BaSnCuSe3 (P21/m) by v2-sregTM → DOS near E$_F$ (about ±0.4 eV) 0.447 states/eV per atom
Rh$_3$IrMg$_4$ (R$\bar{3}$m), neutral iridium antisite on the magnesium site (Ir$_\text{Mg}$) (next to 3 Ir and 5 Rh), 32-atom host supercell by optB86b-vdW → DOS near E$_F$ (about ±0.4 eV) 0.719 states/eV per atom
Nb2SSe3 (P-6m2) by HSEsol → DOS near E$_F$ (about ±0.4 eV) 0.617 states/eV per atom
AlB2-type NbB$_2$ by MS0 → DOS near E$_F$ (about ±0.4 eV) 0.320 states/eV per atom